DFT results

When Rb3Al2AsSe3 [Pnma] is calculated with r2SCAN+rVV10, the formation energy is -1.19 eV per atom. When 6H-GaAs (temperature: 1200) is calculated with PET-MAD, the difference between the largest and the smallest expansion along the cell's axes, from 300 K to 1200 K, in dynamics under a universal potential is 0.1 10⁻⁶/K. We ran r2SCAN+rVV10 on CdZn2Sn3N6 [P31m] and found that its density is 7.50 g/cm³, its energy above competing phases is 140 meV/atom and its cohesive energy is 3.62 eV/atom. When CuTe [P63mc] is calculated with r2SCAN+rVV10, for its lowest face, the surface energy is 0.36 J/m² and the work function is 5.27 eV.